compound & functional & remark & result \\
\hline
Fm-3m BaF2(111) on R-3m SnSb2Te4(0001) & r2SCAN+rVV10 & - & ideal work of separation (W$_{sep}$) 0.30 J/m²; shortest interfacial contact distance 3.49 angstrom; interface dipole barrier 0.00 eV \\
α-GaF$_{3}$ (01$\bar{1}$2) covered by Mn5Si3-type Ti$_{5}$Si$_{3}$ (10$\bar{1}$0) & r2SCAN+rVV10 & this method failed a lab check: work of separation & ideal work of separation (W$_{sep}$) 2.77 J/m² \\
Ba (110) bonded to WC-terminated W$_{2}$C (110) & r2SCAN+rVV10 & - & separation work 2.43 J/m²; work of adhesion (lesser of the work of separation and twice the metal surface energy) 0.80 J/m²; wetting angle θ 0 degrees; equilibrium interface separation d$_{eq}$ 1.88 angstrom \\
Ia-3 La2O3(110) on I4/mcm SrS2(100) & r2SCAN+rVV10 & - & ideal work of separation (W$_{sep}$) 0.77 J/m²; shortest interfacial contact distance 2.36 angstrom; interface dipole barrier -1.62 eV \\
F-43m AlSb(111)B on R-3 NiTiO3(0001) & r2SCAN+rVV10 & - & ideal work of separation (W$_{sep}$) 1.69 J/m²; shortest interfacial contact distance 1.79 angstrom; interface dipole barrier 0.92 eV \\
trigonal BaMg$_{2}$P$_{2}$ (0001) covered by rhombohedral Ga$_{2}$O$_{3}$ (0001) & r2SCAN+rVV10 & - & ideal work of separation (W$_{sep}$) 1.90 J/m²; shortest interfacial contact distance 1.99 angstrom; interface dipole barrier 0.40 eV \\
tetragonal Zr$_{9}$S$_{2}$ (001) covered by pyrite-type PdSb$_{2}$ (100) & r2SCAN+rVV10 & - & ideal work of separation (W$_{sep}$) 3.50 J/m²; shortest interfacial contact distance 2.73 angstrom; work function difference (PdSb$_{2}$ minus Zr$_{9}$S$_{2}$) 1.24 eV \\
cubic GeTe (111) covered by rhombohedral Fe$_{2}$O$_{3}$ (0001) & r2SCAN+rVV10 & - & ideal work of separation (W$_{sep}$) 1.15 J/m²; shortest interfacial contact distance 1.94 angstrom; interface dipole barrier -1.53 eV \\